According to PBEsol, ordered CdHf0.5Ti0.5O3 (R3) (+1.5% uniaxial strain along [0001]) has an E_strain of 1.130 meV per atom and a uniaxial stress σ (positive in tension) of 2.182 GPa.
According to SCAN, KGaBr6 (P1) has a computed lowest direct bandgap of 2.542 eV.
At the PBEsol level, BaSr4La4 (I4/mmm) shows an average volume per atom of 42.4 Å³ per atom.
According to HSE06, NaLiWO4 (I-4) (on the lattice of NaLiCrO4) (remark: doubtful) has an electron band mass of 1.69 mₑ.
According to PBEsol, Ta2Zn (Fmmm) (+2% uniaxial strain along [010]) has an average volume per atom of 16.6 Å³ per atom.
According to LDA, CoRu2Sb (Fm-3m) has an average volume per atom of 13.9 Å³ per atom.
According to PBEsol, Ni2SnSb (P-6m2) has an electronic DOS in a window of about ±0.2 eV centered on the Fermi energy of 0.492 states/eV per atom, an avg. Fermi velocity vF of 6.579 10⁵ m/s, an arithmetic mean of the Voigt and Reuss shear moduli of 58.42 GPa, a Hill Young's modulus EH of 152.7 GPa, an elastic stiffness coefficient c11 of 191.7 GPa and an elastic stiffness coefficient c12 of 107.8 GPa.
At the r2SCAN level, VB3 (R-3m) (+0.8% uniaxial strain along [1-100]) shows a computed bandgap of 0.00 eV.
Measurements on unstrained CaO (phase not stated) find an electron mass of 0.5 m_e (700 K, Hall mobility). At the HSE12 level, quicklime (-3.6% biaxial strain in the (110) plane, other dimensions held) shows an electron band mass of 0.52 mₑ.
According to sX-LDA, Sc3CuO (P4/mbm) has a computed bandgap of 0.00 eV.
According to PET-OMat-S (machine-learned potential), VCo3Ge3Si (R3) (remark: without LO-TO splitting) has a highest phonon wavenumber at q = 0 (without LO–TO splitting) of 387 cm^-1.
At the PET-MAD-S 1.6 (machine-learned potential) level, Ba2SnTiO6 (Fm-3m) (-3% uniaxial strain along [110]) shows an average volume per atom of 13.2 Å³ per atom.
At the PET-OMat-S (machine-learned potential) level, Ni7Pb (Fm-3m) shows a K0 of 167 GPa.
Experiment gives unstrained TaSe2 (2H, P63/mmc) a band gap of 0 eV (a metal, no gap). At the LDA level, 6R-tantalum diselenide (-0.5% biaxial strain in the (0001) plane) shows a computed bandgap of 0.00 eV.
According to HSE06, RbNa5As2 (Immm) (+0.5% biaxial strain in the (010) plane) has a maximum first-shell bond length around rubidium of 3.862 Å and a perpendicular strain ε⊥ along the (010) normal of -0.173 %.
According to r²SCANh, Ga4NP3 (P3m1) has a computed bandgap of 0.23 eV.
At the r2SCAN level, YGe2 (Cmcm) shows a density ρ of 6.044 g/cm3, a mean NN distance of 2.746 Å, a unit cell dimension a of 3.988 Å, a cell length b of 16.64 Å, a cell length c of 3.879 Å and a Ge-site bond distance averaged over the first neighbor shell of 2.851 Å.
According to rev-vdW-DF2, PdNiGe2 (P2_1/m) (-3.6% uniaxial strain along [001]) (remark: doubtful) has an E_strain of 6.151 meV per atom.
According to optB88-vdW, Ge2Ga2Te5 (P-3m1) (+1% biaxial strain in the (0001) plane, other dimensions held) has a computed bandgap of 0.00 eV.
At the LAK level, Sr2TeSe2 (I4/mmm) (at 2 GPa) shows an average volume per atom of 30.6 Å³ per atom.
At the HSE06 level, NbPt2Se5Te (P3m1) shows a computed bandgap of 0.00 eV.
At the rev-vdW-DF2 level, Ni5AgSn2 (R3m) (at 2 GPa) shows a computed bandgap of 0.00 eV.
According to r2SCAN, Mo2WRu4Co (C2/m) has an average volume per atom of 14.0 Å³ per atom.
At the PET-OMAD-S (machine-learned potential) level, La6TiNbBi10 (P-31m) shows an average volume per atom of 28.8 Å³ per atom.